single Cu adatom on Cu(111) with 25% of the surface-layer atoms replaced by Bi / transition-state theory on r2SCAN+rVV10 (remark: not checked against measurements; the added element's arrangement is assumed) / per-path rate constant for hopping in the lowest-barrier direction at 25 °C 300000 s⁻¹ / per-path rate constant for hopping in the lowest-barrier direction at 100 °C 7.2e+06 s⁻¹ / per-path rate constant for hopping in the lowest-barrier direction at 250 °C 2.7e+08 s⁻¹ / per-path rate constant for hopping in the lowest-barrier direction at 400 °C 2e+09 s⁻¹
a single Mo adatom on Ru(0001) with Co in a quarter of its top layer / transition-state theory on RPBE with PBEsol's prefactor (remark: not checked against measurements; the added element's arrangement is assumed) / per-path rate constant for hopping in the lowest-barrier direction at 25 °C 77 s⁻¹ / per-path rate constant for hopping in the lowest-barrier direction at 100 °C 10000 s⁻¹ / per-path rate constant for hopping in the lowest-barrier direction at 250 °C 2.7e+06 s⁻¹ / per-path rate constant for hopping in the lowest-barrier direction at 400 °C 6e+07 s⁻¹
isolated Cu adatom on W(110) with 25% Zr in the top layer / transition-state theory on r2SCAN+rVV10 (remark: not checked against measurements; the added element's arrangement is assumed) / per-path rate constant for hopping in the lowest-barrier direction at 25 °C 0.12 s⁻¹ / per-path rate constant for hopping in the lowest-barrier direction at 100 °C 61 s⁻¹ / per-path rate constant for hopping in the lowest-barrier direction at 250 °C 74000 s⁻¹ / per-path rate constant for hopping in the lowest-barrier direction at 400 °C 3.8e+06 s⁻¹
a single Ti adatom on two layers of pseudomorphic Ti on Ta(110) / transition-state theory on PBEsol (remark: not checked against measurements; the added element's arrangement is assumed; only a scale, as the barrier is under 3 kT) / per-path rate constant for hopping in the lowest-barrier direction at 250 °C 6.9e+10 s⁻¹ / per-path rate constant for hopping in the lowest-barrier direction at 400 °C 1.3e+11 s⁻¹